Within r2SCAN, Ti at the (21-31) twin interface of hcp Ru (Ru-site substitution, d = 1.6 Å from the GB plane, GB area per solute 0.93 nm²) (remark: this method missed its lab check) is found to have a segregation energy from a substitutional site in bulk Ru (negative if bound) of -0.36 eV.
Within r2SCAN, Si at the Ru/TiN coincidence phase boundary, (0001) plane of Ru against the N-terminated (111) plane of TiN (substituting on the most compressed Ru site, one solute atom per 1.01 nm², matched at 16:13 surface cells, rotated by 13.9°, TiN strained by 0.3% and 0.3%) (remark: not checked against measurements; an idealized interface, with no sites tried inside the TiN) is found to have a segregation energy from a substitutional site in bulk Ru (negative if bound) of 0.10 eV.